{"compound": "AsP7", "space_group": "P1", "method": "HSE06+D3(BJ)", "remark": "doubtful: it includes the strain energy of another functional's geometry", "ΔH_mix from the Cmce end members P and As [meV per atom]": 16.28}